First-principles data

formula & system & functional & remark & trap energy ET − EV for the +1/0 transition, with respect to the Si0.75Ge0.25 valence band [eV] \\
\hline
an O vacancy with added H near the interface of SiO2 on Si0.75Ge0.25(001) strained to Si & 0.4 Å into the amorphous SiO2 from interface 1 & HSE & one site in one model; its depth differs with its charge; this method missed its lab check & 0.39 \\